Computed values

CdMn₃Te₄ (No. 164) by SevenNet-0 (machine-learned potential) (remark: not the ground state) => lowest zone-center optical phonon frequency (negative if imaginary) 21.78 1/cm
NbZr3O8 (P-4m2) by MACE-MPA-0 (machine-learned potential) => lowest zone-center optical phonon frequency (negative if imaginary) -65.91 1/cm
TaNbC₂ (No. 123), +1.5% uniaxial strain parallel to [110] by GGA-PBEsol => lowest zone-center optical phonon frequency (negative if imaginary) 173.5 1/cm
Co4AgCu3 (I4/mmm) by EAM (force field) => lowest zone-center optical phonon frequency (negative if imaginary) 106.1 1/cm
Au5Cl4Br (I4/mmm) by GGA-PBEsol => lowest zone-center optical phonon frequency (negative if imaginary) -44.73 1/cm
ScTaN₂F₂ (No. 115) by SevenNet-0 (machine-learned potential) => lowest zone-center optical phonon frequency (negative if imaginary) -65.46 1/cm
AlC (P63/mmc) by rev-vdW-DF2 => lowest zone-center optical phonon frequency (negative if imaginary) 139.9 1/cm
marcasite FeS₂, -1.6% uniaxial strain parallel to [001] by PET-MAD-S 1.6+D3(BJ) (machine-learned potential) => lowest zone-center optical phonon frequency (negative if imaginary) 203.1 1/cm
ScCuOTe (No. 25), under biaxial strain of +2% in the (001) plane by SevenNet-l3i5 (machine-learned potential) => lowest zone-center optical phonon frequency (negative if imaginary) 48.05 1/cm
TaS₂, isolated sheet, biaxial strain ε_∥ = +1% by PET-OMat-S (machine-learned potential) => lowest zone-center optical phonon frequency (negative if imaginary) 219.4 1/cm
TiMoS4 (P-6m2) by PBE+D3(BJ) => lowest zone-center optical phonon frequency (negative if imaginary) 34.06 1/cm
GeSi₂ (No. 164), under biaxial strain of +1% in the (0001) plane by Tersoff (force field) => lowest zone-center optical phonon frequency (negative if imaginary) 110.8 1/cm
GeSi₃ (No. 160), under biaxial strain of -1% in the (0001) plane by GGA-PBE => lowest zone-center optical phonon frequency (negative if imaginary) 94.24 1/cm
Tl (No. 194) by r²SCAN (remark: doubtful: the k-mesh, or the interpolation on it, may be too coarse) => lowest zone-center optical phonon frequency (negative if imaginary) 30.82 1/cm
HgZnSeTe (No. 160) by GGA-PBE => lowest zone-center optical phonon frequency (negative if imaginary) 22.80 1/cm
ScInN₂ (No. 166), at 2 GPa by GGA-PBE => lowest zone-center optical phonon frequency (negative if imaginary) 128.1 1/cm
YSc2InN4 (P4mm) by MACE-MPA-0 (machine-learned potential) => lowest zone-center optical phonon frequency (negative if imaginary) 109.6 1/cm
Al2AsSb (R3m) by GGA-PBEsol => lowest zone-center optical phonon frequency (negative if imaginary) 56.39 1/cm
PdAg₃ (No. 139), +3% uniaxial strain parallel to [001] by EAM (force field) => lowest zone-center optical phonon frequency (negative if imaginary) 109.0 1/cm
TlGa3AlN5 (R3m) by PET-MAD-S 1.6+D3(BJ) (machine-learned potential) => lowest zone-center optical phonon frequency (negative if imaginary) 51.29 1/cm
1T-HfSe₂, -4.5% biaxial strain in (0001), no Poisson relaxation by PBE+D3(BJ) => lowest zone-center optical phonon frequency (negative if imaginary) 113.2 1/cm
WZ AlAs by r²SCAN+D3(BJ)-ATM => lowest zone-center optical phonon frequency (negative if imaginary) 75.58 1/cm
Sc₃BSn (No. 221), +2% uniaxial strain parallel to [111] by r²SCAN => lowest zone-center optical phonon frequency (negative if imaginary) 114.0 1/cm
GeGa₂Se₂Te₂ (No. 119) by PET-OMat-S (machine-learned potential) => lowest zone-center optical phonon frequency (negative if imaginary) -110.1 1/cm